VN (#187), Zn solute, chemical-potential range limited by precipitation of the pure elements or by vacancies forming spontaneously, without other compounds as competing phases by PBEsol on r2SCAN geometries (remark: the same calculation in r2SCAN missed its lab check; a structure wasn't relaxed in its final electronic state; this route is in doubt) => equilibrium activation energy of diffusion by V vacancies, from its most stable site (V-rich) 7.06 eV, equilibrium activation energy of diffusion by N vacancies, from its most stable site (V-rich) 5.34 eV, equilibrium activation energy of diffusion by V vacancies, from its most stable site (N-rich) 4.31 eV, equilibrium activation energy of diffusion by N vacancies, from its most stable site (N-rich) 13.62 eV
V2N (#162), Zn solute, chemical-potential range limited by precipitation of the pure elements or by vacancies forming spontaneously, without other compounds as competing phases by optB86b-vdW on r2SCAN geometries (remark: the same calculation in r2SCAN missed its lab check; this route is in doubt) => equilibrium activation energy of diffusion by V vacancies, from its most stable site (V-rich) 5.32 eV, equilibrium activation energy of diffusion by V vacancies, from its most stable site (N-rich) 3.67 eV